Simulation summary

formula; space group; functional; electrical resistivity at 300 K [μΩ·cm]
ZnPt4MgLi2; P4/mmm; GGA-PBEsol; 4
Ti2P; P-62m; r²SCAN; 147